Computed values

Formula	System	Functional	Remark	Effective coordination number (ECN) of O	Average bond distance of O to its bonded neighbors [Å]
P42/nmc-phase Hf0.5Zr0.5O2 with 6.25% Si cation substitution and uncompensated vacancies on 1.56% of the O sites	stress-free, one quasi-random Hf15Zr15Si2O63 cell	r2SCAN+rVV10	the tetragonal cell is distorted, and is tetragonal only on average	3.0	2.072
polar orthorhombic (Pca21) Hf0.5Zr0.5O2 with Sc on 6.25% of the cation sites and compensating vacancies on 1.56% of the O sites	clamped to the polar phase's (111) plane at -1% biaxial strain, in its own lowest orientation, one quasi-random Hf15Zr15Sc2O63 cell	r2SCAN+rVV10	-	3.4	2.128